Compound; Symmetry; Case; Theory; Remark; Result
V_As carrying 2 extra H atoms near the Al₂O₃ interface with cation-terminated In₀.₅Ga₀.₅As(001); -; d = 2.0 Å into In₀.₅Ga₀.₅As, measured from interface 1 (Al₂O₃ on the upper, cation-terminated (001) face of In₀.₅Ga₀.₅As); HSE; "one site in one model; includes a wider rearrangement of the stack; not checked against measurements"; "total energy gain from adding 2 free H atoms, charge state +1 throughout 4.42 eV; total energy gain from adding 2 free H atoms, charge state 0 throughout 4.28 eV; total energy gain from adding 2 free H atoms, charge state -1 throughout 4.30 eV; energy gained on binding 2 isolated hydrogen atoms, Fermi level at mid-gap of In₀.₅Ga₀.₅As 4.42 eV; Eb(2 H), free-atom reference, positive if bound, EF at EC(In₀.₅Ga₀.₅As) 4.42 eV"
amorphous In-Zn oxide (In:Zn = 1:2); -; "O atom (bonded to 2 In and 2 Zn; 2.61 Å from the defect) at an O vacancy with one H 2.9 Å away (charge -1; as H on metal; the missing O was bonded to 1 In and 3 Zn; the metals nearest to the vacant site are Zn at 1.5 Å, Zn at 1.6 Å, Zn at 1.9 Å, In at 2.7 Å and In at 2.9 Å)"; r²SCAN; "not checked against measurements; a learned potential made the glass; metals trap two of the electrons, and in HSE06 such forms are almost never as stable as charge +1; without the cell's charged background, about 0.2 eV higher per unit of positive charge; with the core hole its sign may differ"; "ΔEB(O 1s, initial state) with respect to the pristine-film O average 0.43 eV; initial-state O 1s core-level binding energy shift relative to the same atom in the defect-free structure 0.15 eV"
platinum; Fm3̄m, No. 225; step running along the [010] direction on the (100) facet, unreconstructed monolayer-high step modeled by a (401) vicinal slab with 7.8 Å terraces, at the Pt site having 9 neighbors within a radius of 3.32 Å; GGA-PBEsol; -; "outward relaxation perpendicular to the vicinal surface relative to the bulk-terminated position 0.13 angstrom; mean bond strain with respect to the bulk crystal 0.1 %; mean energy of the filled d states (EF set to zero) -2.64 eV"
OsAl; Pm3̄m, No. 221; Ni substituting for Al; r²SCAN; not checked against measurements; Ni impurity formation energy, referenced to bulk Ni and bulk Al 1.52 eV
reaction SiHCl3* → SiHCl2* + Cl* on Si-terminated MnP-type RhSi(011) (axes b < a < c) precovered with 7.6 Cl per nm²; -; supercell area of 1.58 nm²; RPBE//rev-vdW-DF2; "the layer rearranges into a higher form than its reference, and a lower one may exist; the reactant is unbound in this method, so this means little"; intrinsic activation energy of the surface step, from the adsorbed reactant 3.40 eV
BCl₃ on an initially clean (100) surface of NiO; -; molecularly adsorbed at 0.73 per nm²; r²SCAN+rVV10; no Hubbard U; "shortest bond from adsorbate Cl to surface Ni 2.34 angstrom; shortest bond from adsorbate B to surface O 1.43 angstrom; largest B-Cl bond length change, adsorbed minus free molecule 0.182 angstrom"
SiO₂/Si₃N₄; -; "N atom (bonded to 3 Si at 1.68 to 1.75 Å; 2.7 Å from the defect's centre; 1.4 Å into the amorphous Si3N4 from the interface) at an N dangling bond (backed by two Si) with Se in place of the N (charge -2; 3.7 Å into the amorphous Si3N4 from the interface) in a stack"; HSE06 ΔSCF; "atoms' shifts narrowly missed their lab check; one small model of the interface; atoms move off their sites"; N 1s BE shift (reference: mean peak position inside the amorphous Si₃N₄, defect absent) -2.67 eV
Ga vacancy near the interface of an Al₂SiO₅ layer on a GaN(0001) substrate; -; GaN/Al₂SiO₅, Ga-polar (0001) GaN at interface 1, 3.5 Å into GaN, 4×N coordination, EF at VBM of GaN, against α-Ga; HISS; "one site in one model; includes a wider rearrangement of the stack; a hybrid's energy for a metal is a doubtful reference; not checked against measurements"; formation energy for a defect charge of +1 5.41 eV
hafnon (hafnium silicate); -; B–B complex (B_Si–B_Si), charge -1, spin 1/2, about C1 symmetry, nucleus: O with 1 B at 1.63 Å and 2 Hf at 2.31 to 2.32 Å, with the most spin; DD-PBE0 on HSE06 geometries; this charge is never the stable one; "¹⁷O Fermi contact term -56.1 MHz; anisotropic ¹⁷O hyperfine coupling constant b (A∥ = a + 2b) -129 MHz; ¹⁷O NQCC -13.6 MHz; spin-up minus spin-down electron count in the atom's Voronoi cell 0.864 electrons"
amorphous In2O3; -; "O atom (bonded to 3 In; 3.51 Å from the defect) at an O vacancy (charge 0; the missing O was bonded to 4 In; nearest metals In at 1.7 Å, In at 2.2 Å, In at 2.3 Å, In at 2.6 Å and In at 3.8 Å)"; HSE06 on r²SCAN geometries; "such values missed their lab check; a learned potential made the glass; it may ionize in a larger cell; includes a lasting rearrangement of the glass"; C_Q (e²qQ/h) of ¹⁷O 3.00 MHz
clean wz-ZnO(101̄0) surface; -; ordered monolayer of the phosphonic acid C12H11O3P (R-PO(OH)2 → RPO3H* + H*, R = biphenyl-4-yl, H* on a surface anion); BEEF-vdW on rev-vdW-DF2 geometries; "this kind of calculation missed its lab check; at one density or more, protons moved, so the layer isn't quite the equation's product"; optimal packing density among 2.39, 2.98 and 3.98 (lowest energy per molecule) 2.98 molecules/nm²
4H-SiC(0001), with one OH on each top Si atom; -; ordered monolayer of the aminosilane C16H34F3NSi (O-H* + R-SiMe2(NMe2) → O-SiMe2R* + HNMe2, R = 12,12,12-trifluorododecyl), 2.44 molecules per nm², 1 per cell; optB88-vdW on rev-vdW-DF2 geometries; "this kind of calculation missed its lab check; on the hexagonally stacked one of this polytype's two terraces; such changes were mostly too negative; the uncoated slab has two close forms, which differ in work function"; change in work function after coating, taken as the vacuum-level step with band bending neglected 0.49 eV
amorphous In-Ga-Zn oxide (In:Ga:Zn = 2:1:2); -; O atom (bonded to 2 In and 1 Zn at 1.90 to 2.08 Å), defect-free, quenched sample 5; r²SCAN with semicore states; "such values missed their lab check; a learned potential made the glass"; C_Q (e²qQ/h) of ¹⁷O 4.34 MHz
a-Si:H with 10 at.% H (H₁₂Si₁₀₈ model); -; reaction Si-H + NH3 → Si-NH2 + H2 of one molecule with one Si-H bond, single Si–H bond (1.5 Å) chosen for a low TS energy, attacked Si with neighbours H at 1.50, Si at 2.32, Si at 2.36, Si at 2.37 Å, leaving H with 1 Si neighbours; PBE0-D3(BJ) on r²SCAN+rVV10 geometries; "a learned potential made the glass; the highest of 2 saddles"; calculated Γ-point band gap of the cell at the transition state 2.05 eV
amorphous In-Ga-Zn oxide (In:Ga:Zn = 1:1:2); -; "Zn atom (bonded to 4 O; 3.90 Å from the defect) at an O vacancy holding one H (charge +1; as H on metal; the missing O was bonded to 2 Ga and 1 Zn; nearest metals Ga at 1.7 Å, Zn at 2.1 Å, Ga at 2.4 Å, Zn at 3.5 Å and Zn at 3.6 Å)"; r²SCAN; "not checked against measurements; a learned potential made the glass; without the cell's charged background, about 0.2 eV higher per unit of positive charge; with the core hole its sign may differ"; "ΔEB(Zn 1s, initial state) with respect to the pristine-film Zn average -0.39 eV; initial-state Zn 1s core-level binding energy shift relative to the same atom in the defect-free structure 0.17 eV"
gas-phase protolysis Rh(C2H4)2Cp + CH₃SH → Rh(C₂H₄)₂(CH₃S) + CpH; -; -; ωB97X-D3(BJ); -; "entropy of reaction at 298 K and 1 bar 8.0 J/(mol K); ZPE correction to ΔH_rxn 0.5 kJ mol⁻¹"